Simulation summary

HISS run on complex of hydrogen with silicon-site phosphorus close to where Si2N2O meets (001)-oriented Si, 3.5 Å deep in Si, measured from interface 1 (remark: one site in one model; includes a wider rearrangement of the stack; an unsure charge correction; not checked against measurements) finished: passivation reaction energy ΔE_r (products minus reactants, H2 molecules as the atom reservoir, E_F at mid-gap of Si) = -1.04 eV